compound & space group & case & functional & remark & result & observed \\
\hline
AgGaSiO4 & R3c & - & PBEsol & - & V/N 18.5 Å³ per atom & - \\
Cu2HgSiSe3S & Cm & temperature: 300, mass of: Se, mass: 127.6 & Boltzmann equation in r2SCAN+rVV10, with Se's mass set to 127.6 & - & directionally averaged κL at 300 K from the r2SCAN phonon BTE with one element's mass altered 1.33 W/m·K; maximum directional κL at 300 K from the r2SCAN phonon Boltzmann transport equation with one element's mass modified 1.49 W/m·K; r2SCAN BTE phonon thermal conductivity κph in the direction of poorest heat conduction at 300 K, with one element assigned a different mass 1.05 W/m·K; ratio of maximum to minimum directional lattice thermal conductivity at 300 K from the Boltzmann transport equation with r2SCAN and an altered atomic mass for one element 1.42; orientationally averaged lattice thermal conductivity κl at 300 K with monoisotopic elements and mass substitution on one species (Peierls–Boltzmann equation, r2SCAN) 1.34 W/m·K; mean phonon Γ/ω at 300 K (r2SCAN BTE, atomic mass of one species altered) 3.60 % & - \\
Au4In3Sn & Pmm2 & - & r2SCAN+rVV10, from the Fermi surface & - & average plasma frequency 6.82 eV & - \\
NbO₄Si & Pmmn & - & HSE06 & - & formation enthalpy -2.69 eV atom⁻¹ & - \\
β-TaON & P21/c & - & Boltzmann equation in the hybrid HSE06 & - & relative weight of the Wigner coherence term in κ_lat at 300 K (BTE with the HSE06 hybrid functional) 1.18 %; lattice thermal conductivity anisotropy ratio κ_max/κ_min at 300 K (BTE, HSE06) 1.10; lowest directional lattice thermal conductivity at 300 K from the Boltzmann transport equation with HSE06 24.09 W/m·K; HSE06-BTE average phonon linewidth normalized by frequency at 300 K 0.84 %; Tr(κph)/3 at 300 K at the HSE06 level 25.51 W/m·K & - \\
gadolinium aluminate perovskite & - & - & HSE06, on the structure from r2SCAN, of the electrons alone, at long wavelengths & - & optical birefringence 0.029; refractive index n 1.982 & - \\
Cu₂LaScSi₂ & P3̄m1 & - & r2SCAN & - & net spin moment 0.00 μB/atom & - \\
BCl₃Y₃ & I4₁32 & - & r2SCAN, from the optical spectrum & - & intraband plasma frequency 1.99 eV & - \\
ottemannite Sn2S3 & Pnma & - & a thermal average over PBEsol's bands (fitted to HSE06's) & - & conductivity effective mass of holes from the HSE06 band structure 0.839 mₑ & - \\
CsHg₄Sr & P6/mmm & - & r2SCAN & - & r2SCAN superconducting gap anisotropy on the Fermi surface 103 %; ξ_clean (r²SCAN) 580 nm; clean-limit London penetration depth (r2SCAN) 79 nm; λ⟨ω²⟩ (r2SCAN) 18 meV²; logarithmic average phonon frequency ω_log in r2SCAN 4.1 meV; depairing current density Jd of the defect-free crystal 2.77 MA/cm² & - \\
Se₆SiSn₂ & C2/c & - & r2SCAN+rVV10 & - & formation enthalpy -0.38 eV atom⁻¹ & - \\
Al₂GeS & I4̄2d & gap: HSE06, wavelength: 589, thickness: 500 & r2SCAN with independent particles and HSE06's gap, at long wavelengths & - & independent-particle refractive index in the long-wavelength limit 2.946; long-wavelength birefringence in the independent-particle approximation 0.066 & - \\
Cu₂Fe₅Li₅O₁₂ & C2 & - & Boltzmann equation in r2SCAN+U & without scattering by spins & r2SCAN+U Boltzmann-transport phonon thermal conductivity anisotropy factor (highest/lowest direction) at T = 300 K 1.56; κ_lat along the lowest-conductivity axis (T = 300 K, BTE, r²SCAN+U) 4.40 W/m·K; r2SCAN+U direction-averaged lattice thermal conductivity κL at 300 K 5.86 W/m·K & - \\
chalcopyrite CuGaSe2 & I-42d & - & r2SCAN & - & crystal density 5.55 g/cm3; energy above the convex hull of competing phases -43 meV/atom; energy of cohesion 3.52 eV atom⁻¹ & density = 5.56 g/cm³ (chalcopyrite), cohesive energy = 3.456 eV per atom (heat of atomization) \\
MgS₅Zn₄ & P3m1 & - & HSE06 & - & calculated band gap 3.39 eV & - \\
SbSiTe₃ & R3m & - & r2SCAN+rVV10 & - & modulus of elasticity in shear 14 GPa; modulus of elasticity in tension 36 GPa & - \\
AsBaFZn & P4/nmm & start: r²SCAN & GW (G0W0@r2SCAN) & - & calculated band gap 1.31 eV & - \\
Li3Al2CrO6 & C2/m & - & r2SCAN+U & - & V/N 8.3 Å³ per atom & - \\
NiCrO4 & Cmcm & - & r2SCAN+DMFT at 600 K with no U on the anions & - & threshold energy hν for an absorption coefficient of 5 per μm (insulator, DMFT) 2.1 eV; fraction of incident solar energy absorbed by the 200 nm insulating layer in DMFT 35 %; α(633 nm) from DMFT 3.3 per μm; DMFT-calculated reflectivity R at λ = 633 nm 24 %; paramagnetic gap from the DMFT optics calculation 1.9 eV & - \\
AsAuS & Pca2₁ & - & r2SCAN+rVV10 & - & lattice contribution to the thermal conductivity at 300 K, maximized over direction (Boltzmann equation, r2SCAN functional) 20.77 W/m·K & - \\
AgCuGeHgTe₄ & I4̄ & (101)-oriented surface & r2SCAN & - & surface energy 0.30 J/m² & - \\
AsP₃Si₂Zn₂ & C2 & - & HSEsol & - & calculated band gap 1.78 eV & - \\
B₂CrGaO₆ & R3̄ & - & Boltzmann equation in r2SCAN+U & without scattering by spins & r2SCAN+U Boltzmann-transport phonon thermal conductivity anisotropy factor (highest/lowest direction) at T = 300 K 1.12; κ_lat along the lowest-conductivity axis (T = 300 K, BTE, r²SCAN+U) 22.14 W/m·K; r2SCAN+U direction-averaged lattice thermal conductivity κL at 300 K 23.84 W/m·K & - \\
SrTa2O6 & Pbcn & (311) surface & r2SCAN & - & surface energy 0.98 J/m² & - \\
FeMg₄O₅ & C2/m & - & r2SCAN+U & - & net spin moment 0.00 μB/atom & - \\
F₃NaPb & Pnma & - & r2SCAN & - & net spin moment 0.00 μB/atom & - \\
epsilon-tantalum mononitride & P6̄2m & - & r2SCAN & - & modulus of elasticity in shear 199 GPa; modulus of elasticity in tension 497 GPa & Young's modulus = 575.65 GPa (ε, 293 K) \\
MgHgSe2 & I-42d & (110) surface & r2SCAN+rVV10 & - & ionization energy 6.09 eV & - \\
FeGa₃Mn₂ & Cmce & (010)-oriented surface & r2SCAN & - & work function φ 4.59 eV & - \\
Mg₄O₉Sb₂ & P3̄c1 & - & r2SCAN & - & highest Γ-point phonon frequency without LO–TO splitting 737 cm⁻¹; Raman scattering efficiency of the strongest peak in the 120–400 cm⁻¹ range 21.9 10⁻⁹ per cm and steradian; area of the most intense Raman band in the 120–400 cm⁻¹ range as a percentage of the full-spectrum area 5 %; total Raman dS/dΩ (non-LO modes, 120–400 cm⁻¹) 59.1 10⁻⁹ per cm and steradian & - \\
Al₂C₃N₆ & R3̄c & - & the Bethe-Salpeter equation for an X-ray absorption spectrum (on r2SCAN's bands) & - & BSE-calculated cross-section σ at the first peak of the nitrogen K-edge NEXAFS spectrum 2.41 Mb & - \\
Fe₇InN₂ & Fm3̄m & - & r2SCAN & - & V/N 11.4 Å³ per atom & - \\